Computed values

Formula  Space group  Method  High-frequency dielectric constant  Ionic dielectric constant ε_ion  Refractive index n  Optical birefringence  Reflectivity below the band gap  High-frequency polarizability α∞ [Å³ per formula unit]
monoclinic SrCo(PO4)2  C2/m  r²SCAN+U and HSE06  4.21  8.66  2.05  0.356  0.119  17.6